First-principles data

r2SCAN+rVV10 predicts that (0001)-oriented wurtzite-type Ga0.67Sc0.33N between Re(0001) electrodes at zero bias (8 cation planes thick, ordered alloy with zigzag chains of the rarer cation, hcp Re strained to fit the film, single domain, at the interface that the polarization points away from) (remark: not checked against measurements; an interface reacted) has an interfacial N–Re contact density (N in the film, Re in the electrode) of 24.7 per nm², a shortest contact distance between film N and electrode Re atoms of 2.06 angstrom, an average N(film)–Re(electrode) contact distance of 2.14 angstrom, an interfacial Ga–Re contact density (Ga in the film, Re in the electrode) of 14.1 per nm², a shortest contact distance between film Ga and electrode Re atoms of 2.57 angstrom and an average Ga(film)–Re(electrode) contact distance of 2.76 angstrom.